Calculated properties

At the DFT (PBEsol) level, hexagonal Mg2W3O8 [P6_3mc] (remark: doubtful: the cells may differ in a second way, such as a distortion that only some of them made, so their differences needn't come from the stated change; without LO-TO splitting) shows a highest-frequency Γ mode without LO–TO splitting of 839 cm-1.
According to MACE-MPA-0 (machine-learned potential), orthorhombic HfSn3Zr4N2 [Fmmm] (remark: without LO-TO splitting) has a highest-frequency Γ mode without LO–TO splitting of 653 cm-1.